r²SCAN predicts that Snᵢ diffusion in theta-Al₂O₃ (path: the lowest for long-range travel along one line, charge 0) (remark: a rival form or path lies close; it may have changed its form; not checked against measurements) has a migration energy at +2% biaxial strain in the (001) plane of 0.449 eV.